First-principles data

Task: estimate the r²SCAN+rVV10 result for hexagonal wurtzite Al0.75Sc0.25N with 4.17% anion-site As doping (zero stress, single Al36Sc12N46As2 SQS, homogeneous polarization switching via the nonpolar h-BN-like phase).
Answer: mean anion–cation relative displacement 1.084 Å and path-averaged effective charge of an anion -2.98 e

Q: What does DFT (r2SCAN) give for a Ga atom (bonded to 4 O; 3.80 Å from the defect) at interstitial H (charge -1; as H on metal; nearest metals Ga at 1.7 Å, Zn at 1.9 Å, Ga at 2.5 Å, Ga at 2.6 Å and Ga at 3.2 Å) in amorphous mixed oxide of indium, gallium and zinc in the atomic proportions 1:4:1 (remark: such values missed their lab check; a learned potential made the glass; usually not the lowest form at this charge)?
A: The C_Q(⁷¹Ga) is 17.2 MHz and the asymmetry parameter η of the electric field gradient tensor is 0.06.

Q: What does HISS give for aluminum replacing silicon paired with silicon on the nitrogen site (AlSi–SiN) in beta-Si3N4 (N site type: 3 × Si at mean 1.73 Å, spin polarization 1 μB at q = +1 and 0 μB at q = 0) (remark: one charge is never the lowest (negative U); the pair isn't bound at some charges; such barriers missed their lab check, and real ones can be far lower)?
A: The ΔEb for hole capture, q = 0 (classical, from potential energy curves along the configuration coordinate) is 0.58 eV and the Marcus barrier for hole capture in charge state 0 is 0.32 eV.

Q: What does DFT (PBEsol) give for indium hopping between interstitial positions in zircon (ZrSiO4) (path: the lowest for long-range travel along one line, charge +1) (remark: not checked against measurements)?
A: The lowest principal component of the activation elastic dipole tensor, transition state minus the orientation average of the ground state (positive if the crystal expands) is -2.1 eV, the intermediate principal component of the activation elastic dipole, saddle point minus orientation-averaged ground state (positive if it expands the crystal) is -0.2 eV and the ΔP_max, largest principal elastic dipole of the transition state after subtracting the orientation-averaged ground-state dipole (positive for dilatation of the crystal) is 1.9 eV.

Task: estimate the DFT (r2SCAN) result for scandium replacing niobium (ScNb) in NbC [Fm-3m, cubic] (chemical-potential range limited by precipitation of the pure elements or by vacancies forming spontaneously, without other compounds as competing phases) (remark: not checked against measurements).
Answer: solution energy of Sc under Nb-rich conditions, relative to bulk Sc -2.25 eV and solution energy of Sc under C-rich conditions, relative to bulk Sc -2.32 eV

Q: What does r²SCAN on HSE06 geometries give for Sc on Al's site next to Y on Al's site in wurtzite AlN [P63mc] (charge -1, spin 1/2, about C1 symmetry, nucleus: Y with 5 N at 2.15 to 3.00 Å, part of the defect, 3.05 Å from the atom with the most spin) (remark: hardly checked against measurements for such a metal; the isotropic part lacks core polarization)?
A: The ⁸⁹Y Fermi contact coupling a_iso is -33.3 MHz and the anisotropic ⁸⁹Y hyperfine parameter b (A∥ = a + 2b) is -11.1 MHz.

Task: estimate the rev-vdW-DF2//r²SCAN+rVV10 result for the etch reaction YF3(s) + 2 CH3OH(g) → YF(OCH3)2(g) + 2 HF(g) of YF3 (bulk) [Pnma] (remark: only r2SCAN+rVV10 has a lab check's verdict).
Answer: overall ΔE per removed atom 5.22 eV

Q: What does DD-r²SCAN give for F on O's site next to Ti on Hf's site in monoclinic HfO2 [P21/c] (on the O site with 3 Hf neighbours at a mean 2.08 Å, net spin 0 μB at charge +1 and 1 μB at charge 0, in a metastable form at charge 0) (remark: such values missed their lab check)?
A: The Franck–Condon shift dFC in charge state +1, from the geometry of charge state 0 is 1.11 eV, the Huang-Rhys parameter for charge state +1, from the relaxed geometry of charge state 0 is 21, the 1D effective phonon energy ħΩ, charge +1, +1/0 CCD is 49 meV, the Franck–Condon shift dFC in charge state 0, from the geometry of charge state +1 is 1.16 eV, the Huang-Rhys parameter for charge state 0, from the relaxed geometry of charge state +1 is 23 and the 1D effective phonon energy ħΩ, charge 0, +1/0 CCD is 46 meV.

Task: estimate the r²SCAN with HSE06 band edges result for gold replacing aluminum (AuAl) in Ga7AlAs8 [F-43m, cubic] (ordered alloy, at the chemical-potential limit that minimizes the defect formation energy, μ_Au = 0 eV and μ_Al = -1.17 eV referenced to the elements) (remark: not checked against measurements).
Answer: charge-state -1 formation energy (EF at the VB maximum) 2.05 eV, charge-state -2 formation energy (EF at the VB maximum) 3.00 eV and defect formation energy at mid-gap 1.31 eV

Task: estimate the r²SCAN+rVV10//rev-vdW-DF2 result for the reaction CH3OH* → CH2OH* + H* on Ru(10-15) precovered with 1.8 (Cp) per nm² (1.69 nm² cell) (remark: not checked against measurements).
Answer: reaction energy at infinite separation of the adsorbed species -0.40 eV

Q: What does TASK give for a selenium vacancy with an added chlorine atom near the interface of amorphous HfO2 on monolayer WSe2 (within 1L WSe2, 1.6 Å away from interface no. 1) (remark: one site in one model; its depth differs with its charge; the same calculation in HSE06 missed its lab check)?
A: The trap energy above the valence band of 1L WSe2, +1/-1 transition is 1.07 eV and the trap energy above the valence band of 1L WSe2, -1/-2 transition is 1.27 eV.

Task: estimate the harmonic transition-state theory on rev-vdW-DF2 result for the reaction AlH3Br* → AlH2Br* + H* on Al-terminated D023-ZrAl3(110) (remark: this method missed its lab check on barriers).
Answer: log10 k_fwd (s⁻¹) at 200 °C 12.5, log10 k_fwd (s⁻¹) at 300 °C 12.6, log10 k_fwd (s⁻¹) at 400 °C 12.7 and log10 of the backward rate constant in site⁻¹ s⁻¹ at 300 °C and unit coverages 10.1